Calculated properties

Formula & System & Theory & Remark & Core-level C 1s binding energy (from the vacuum level of the adsorbate-free surface, calibrated to one measured line) [eV] \\
\hline
dried amorphous SiO$_2$ substrate with exposed, strained silicon sites and 1.4 × 10¹⁴ free OH groups per cm² & C atom (bonded to 2 H and 2 C; C-C 1.52 to 1.54 Å) of intact adsorbed BuPO3H2, surface coverage 0.69 nm⁻² & r²SCAN ΔSCF on r²SCAN+rVV10 geometries & its lab check passed, but had no case like this; one small patch, and a learned potential made the glass; the surface is metastable, as it has a lower form; at best metastable, as a reacted form is lower & 291.34 \\